First-principles data

fluorinated (001)-oriented m-HfO$_{2}$ slab with 7.6 bridge-bonded F atoms per nm², surface Hf atom (bonded to 4 O and 2 F, and to Cl of the adsorbate; 1.1 Å below the adsorbate-free surface's top heavy atom) beside reacted SiCl4 (split into Cl3Si (on Hf and O) and Cl (on Hf)), coverage 0.95 per nm² | HSE06 ΔSCF on r2SCAN+rVV10 geometries (remark: its lab check passed, but had no case like this; one of several forms of this termination; the surface is metastable, as it has a lower form; other products may be lower; less sure for a transition metal in a compound) | binding energy offset of the hafnium 4f7/2 photoemission peak from the substrate's own peak: 0.11 eV
a 6-atom Ag cluster on W(110), with half a layer of O in threefold hollows (2×1), lowest form found, unreacted with the surface | r2SCAN+rVV10 (remark: this method missed its lab check; a larger cell may hold a lower, longer shape; the flat form isn't level) | energy gain per atom on clustering of isolated adatoms (positive if clustering is favorable): 0.04 eV | dissociation energy for loss of one atom as an isolated adatom: 0.23 eV | ΔE per atom relative to bulk metal: 0.62 eV | binding energy per atom relative to free atoms (positive = bound): 2.55 eV | fragmentation energy into adsorbed clusters of 4 and 2 atoms: -0.07 eV | fragmentation energy into adsorbed clusters of 3 and 3 atoms: -0.75 eV